Calculated properties

lacunar spinel AlMo4S8 [F-43m, No. 216]; r2SCAN; electric field gradient V_zz at Al: 0.23 ×10²¹ V/m²; Al-site field-gradient asymmetry parameter: 0.00; magnitude of C_Q(Al): 0.808 MHz; maximum aluminum nuclear quadrupole resonance (NQR) frequency: 0.242 MHz; electric field gradient V_zz at Mo: 3.34 ×10²¹ V/m²; Mo-site field-gradient asymmetry parameter: 0.00
Cu5AlSi [Cmcm]; r2SCAN; plasma energy: 5.50 eV; Fermi-surface rms average of v_F: 7.80 ×10⁵ m/s; ρ·λ: 13.6 ×10⁻¹⁶ Ω m²; minimum plasma frequency: 4.87 eV; ω_p,max: 5.80 eV; figure of merit ρλ along the optimal transport axis: 12.4 ×10⁻¹⁶ Ω m²